First-principles data

- WC (space group P-6m2), P trapped at a vacancy of W, P next to 3 C and 1 W: r²SCAN d$_{min}$(P-C) 1.92 Å, d$_{min}$(P-W) 2.40 Å, distance from P to the nearest ideal W lattice site (vacant) 0.53 Å